DFT results

r²SCAN+U predicts that Ba2FeUO6 (Fm-3m) has an electron effective mass m* of 4.50 m_e.
DFT (r2SCAN) gives Rb2BaH4 (I-42d) an electron effective mass m* of 1.10 m_e.
r²SCAN+rVV10 gives K8Bi2Se (Immm) an electron effective mass m* of 0.16 m_e.
r²SCAN+rVV10 gives Pd(O2)F2 (P-1) an electron effective mass m* of 2.70 m_e.
DFT (r2SCAN) predicts that Na2Ca3PuS6 (C2/m) has an electron effective mass m* of 8.50 m_e.
r²SCAN+U predicts that CoSnTeO6 (P-31c) has an electron effective mass m* of 0.31 m_e.
DFT (r2SCAN) predicts that Mg4SnSi (P4/mmm) has an electron effective mass m* of 0.29 m_e. When Mg2Si0.5Sn0.5 (alloy, Fm-3m) is measured, the electron mass is 0.9 m_e (1.9e+20 carriers per cm³, density-of-states, from Sommerfeld coefficient, Sb-doped (y = 0.01), low-temperature heat capacity).
r²SCAN+rVV10 predicts that C10H15N5O4 (P21) has an electron effective mass m* of 3.00 m_e.
r²SCAN+rVV10 predicts that BiSbI6 (C2) has an electron effective mass m* of 0.78 m_e.
r²SCAN+U predicts that KMn3FeO8 (Cm) has an electron effective mass m* of 4.90 m_e.
hybrid DFT (HSE06) predicts that Ca2MnAlO5 (Ima2) has an electron effective mass m* of 0.42 m_e.
DFT (r2SCAN) predicts that Pd2Sc2O7 (Fd-3m) has an electron effective mass m* of 1.00 m_e.